Simulation summary

Crystal, System, Method, Remark, Quadrupole coupling C_Q of ¹⁷O [MHz]
InGaZnO₄ with an amorphous structure, "O atom (bonded to 1 In, 1 Ga and 2 Zn; 2.83 Å from the defect) at an O vacancy holding two H (charge +2; as one H on metal and a hydroxyl; the missing O was bonded to 3 In and 1 Zn; nearest metals In at 2.0 Å, In at 2.3 Å, In at 2.4 Å, Zn at 2.4 Å and Zn at 3.0 Å)", LAK on r2SCAN geometries, such values missed their lab check; a learned potential made the glass, 3.79